Simulation summary

Compound; Case; Theory; Remark; Result
gaseous AlH(AsH3); name: (arsine)hydridoaluminium; binary-encounter-Bethe (BEB) theory on G0W0 levels//ωB97X-D3(BJ); not checked against measurements; "Maxwellian-averaged ionization rate coefficient at an electron temperature of 2 eV 1.3e-15 m³/s; Maxwellian-averaged ionization rate coefficient at an electron temperature of 3 eV 6.7e-15 m³/s; Maxwellian-averaged ionization rate coefficient at an electron temperature of 5 eV 2.9e-14 m³/s; Maxwellian-averaged ionization rate coefficient at an electron temperature of 10 eV 1.1e-13 m³/s"
gaseous SnMeF3; name: trifluoro(methyl)tin; binary-encounter-Bethe (BEB) theory on G0W0 levels//ωB97X-D3(BJ); not checked against measurements; "Maxwellian-averaged ionization rate coefficient at an electron temperature of 2 eV 3.9e-17 m³/s; Maxwellian-averaged ionization rate coefficient at an electron temperature of 3 eV 6e-16 m³/s; Maxwellian-averaged ionization rate coefficient at an electron temperature of 5 eV 6.3e-15 m³/s; Maxwellian-averaged ionization rate coefficient at an electron temperature of 10 eV 4.6e-14 m³/s"
gaseous InEtCl; name: chloro(ethyl)indium; binary-encounter-Bethe (BEB) theory on G0W0 levels//ωB97X-D3(BJ); not checked against measurements; "Maxwellian-averaged ionization rate coefficient at an electron temperature of 2 eV 6e-16 m³/s; Maxwellian-averaged ionization rate coefficient at an electron temperature of 3 eV 4.1e-15 m³/s; Maxwellian-averaged ionization rate coefficient at an electron temperature of 5 eV 2.3e-14 m³/s; Maxwellian-averaged ionization rate coefficient at an electron temperature of 10 eV 1.1e-13 m³/s"
gaseous InMe2(iPr-amd); name: (N,N'-diisopropylacetamidinato)dimethylindium; binary-encounter-Bethe (BEB) theory on Hartree-Fock orbitals with an ωB97M-V threshold; not checked against measurements; "Maxwellian-averaged ionization rate coefficient at an electron temperature of 2 eV 1e-15 m³/s; Maxwellian-averaged ionization rate coefficient at an electron temperature of 3 eV 6.9e-15 m³/s; Maxwellian-averaged ionization rate coefficient at an electron temperature of 5 eV 4.3e-14 m³/s; Maxwellian-averaged ionization rate coefficient at an electron temperature of 10 eV 2.2e-13 m³/s"
gaseous P(NCO)3; name: tris(isocyanato)phosphine; binary-encounter-Bethe (BEB) theory on G0W0 levels//ωB97X-D3(BJ); not checked against measurements; "Maxwellian-averaged ionization rate coefficient at an electron temperature of 2 eV 2.2e-16 m³/s; Maxwellian-averaged ionization rate coefficient at an electron temperature of 3 eV 2e-15 m³/s; Maxwellian-averaged ionization rate coefficient at an electron temperature of 5 eV 1.5e-14 m³/s; Maxwellian-averaged ionization rate coefficient at an electron temperature of 10 eV 9.2e-14 m³/s"
gaseous Ir(iPr-amd)(C2H4); name: (N,N'-diisopropylacetamidinato)(ethylene)iridium; binary-encounter-Bethe (BEB) theory on Hartree-Fock orbitals with an ωB97M-V threshold; not checked against measurements; "Maxwellian-averaged ionization rate coefficient at an electron temperature of 2 eV 2e-15 m³/s; Maxwellian-averaged ionization rate coefficient at an electron temperature of 3 eV 1.1e-14 m³/s; Maxwellian-averaged ionization rate coefficient at an electron temperature of 5 eV 5.6e-14 m³/s; Maxwellian-averaged ionization rate coefficient at an electron temperature of 10 eV 2.7e-13 m³/s"
gaseous Si(SiH3)Cl; name: chloro(silyl)silicon; binary-encounter-Bethe (BEB) theory on G0W0 levels//ωB97X-D3(BJ); not checked against measurements; "Maxwellian-averaged ionization rate coefficient at an electron temperature of 2 eV 5.5e-16 m³/s; Maxwellian-averaged ionization rate coefficient at an electron temperature of 3 eV 3.8e-15 m³/s; Maxwellian-averaged ionization rate coefficient at an electron temperature of 5 eV 2.2e-14 m³/s; Maxwellian-averaged ionization rate coefficient at an electron temperature of 10 eV 1e-13 m³/s"
gaseous Mo(MeCp)(CO)2; name: dicarbonyl(methylcyclopentadienyl)molybdenum; binary-encounter-Bethe (BEB) theory on G0W0 levels//ωB97X-D3(BJ); not checked against measurements; "Maxwellian-averaged ionization rate coefficient at an electron temperature of 2 eV 1.9e-15 m³/s; Maxwellian-averaged ionization rate coefficient at an electron temperature of 3 eV 9.9e-15 m³/s; Maxwellian-averaged ionization rate coefficient at an electron temperature of 5 eV 4.8e-14 m³/s; Maxwellian-averaged ionization rate coefficient at an electron temperature of 10 eV 2.1e-13 m³/s"
gaseous Ni(MeCp)H; name: hydrido(methylcyclopentadienyl)nickel; binary-encounter-Bethe (BEB) theory on G0W0 levels//ωB97X-D3(BJ); not checked against measurements; "Maxwellian-averaged ionization rate coefficient at an electron temperature of 2 eV 6.3e-16 m³/s; Maxwellian-averaged ionization rate coefficient at an electron temperature of 3 eV 4.3e-15 m³/s; Maxwellian-averaged ionization rate coefficient at an electron temperature of 5 eV 2.5e-14 m³/s; Maxwellian-averaged ionization rate coefficient at an electron temperature of 10 eV 1.2e-13 m³/s"
gaseous SiH3(OMe); name: methoxysilane; binary-encounter-Bethe (BEB) theory on G0W0 levels//ωB97X-D3(BJ); not checked against measurements; "Maxwellian-averaged ionization rate coefficient at an electron temperature of 2 eV 1.2e-16 m³/s; Maxwellian-averaged ionization rate coefficient at an electron temperature of 3 eV 1.3e-15 m³/s; Maxwellian-averaged ionization rate coefficient at an electron temperature of 5 eV 9.8e-15 m³/s; Maxwellian-averaged ionization rate coefficient at an electron temperature of 10 eV 5.7e-14 m³/s"
gaseous IrCp(py); name: (cyclopentadienyl)(pyridine)iridium; binary-encounter-Bethe (BEB) theory on G0W0 levels//ωB97X-D3(BJ); not checked against measurements; "Maxwellian-averaged ionization rate coefficient at an electron temperature of 2 eV 1.9e-15 m³/s; Maxwellian-averaged ionization rate coefficient at an electron temperature of 3 eV 1.1e-14 m³/s; Maxwellian-averaged ionization rate coefficient at an electron temperature of 5 eV 5.9e-14 m³/s; Maxwellian-averaged ionization rate coefficient at an electron temperature of 10 eV 2.6e-13 m³/s"
gaseous FeS; name: iron monosulfide; binary-encounter-Bethe (BEB) theory on Hartree-Fock orbitals with an ωB97M-V threshold; not checked against measurements; "Maxwellian-averaged ionization rate coefficient at an electron temperature of 2 eV 7.5e-16 m³/s; Maxwellian-averaged ionization rate coefficient at an electron temperature of 3 eV 4.5e-15 m³/s; Maxwellian-averaged ionization rate coefficient at an electron temperature of 5 eV 2.1e-14 m³/s; Maxwellian-averaged ionization rate coefficient at an electron temperature of 10 eV 8.1e-14 m³/s"
gaseous Sc(MeCp)3; name: tris(methylcyclopentadienyl)scandium; binary-encounter-Bethe (BEB) theory on G0W0 levels//ωB97X-D3(BJ); not checked against measurements; "Maxwellian-averaged ionization rate coefficient at an electron temperature of 2 eV 3e-15 m³/s; Maxwellian-averaged ionization rate coefficient at an electron temperature of 3 eV 1.7e-14 m³/s; Maxwellian-averaged ionization rate coefficient at an electron temperature of 5 eV 8.7e-14 m³/s; Maxwellian-averaged ionization rate coefficient at an electron temperature of 10 eV 3.9e-13 m³/s"
gaseous ZnH(SiMe3); name: hydrido(trimethylsilyl)zinc; binary-encounter-Bethe (BEB) theory on G0W0 levels//ωB97X-D3(BJ); not checked against measurements; "Maxwellian-averaged ionization rate coefficient at an electron temperature of 2 eV 5.9e-16 m³/s; Maxwellian-averaged ionization rate coefficient at an electron temperature of 3 eV 4.3e-15 m³/s; Maxwellian-averaged ionization rate coefficient at an electron temperature of 5 eV 2.6e-14 m³/s; Maxwellian-averaged ionization rate coefficient at an electron temperature of 10 eV 1.3e-13 m³/s"
gaseous MgH(NiPr2); name: (diisopropylamido)hydridomagnesium; binary-encounter-Bethe (BEB) theory on Hartree-Fock orbitals with an ωB97M-V threshold; not checked against measurements; "Maxwellian-averaged ionization rate coefficient at an electron temperature of 2 eV 9.1e-16 m³/s; Maxwellian-averaged ionization rate coefficient at an electron temperature of 3 eV 5.6e-15 m³/s; Maxwellian-averaged ionization rate coefficient at an electron temperature of 5 eV 3.1e-14 m³/s; Maxwellian-averaged ionization rate coefficient at an electron temperature of 10 eV 1.5e-13 m³/s"
gaseous CoS2; name: cobalt disulfide; binary-encounter-Bethe (BEB) theory on Hartree-Fock orbitals with an ωB97M-V threshold; "not checked against measurements; a ground state's spin is unsure"; Maxwellian-averaged ionization rate coefficient at an electron temperature of 2 eV 4.2e-16 m³/s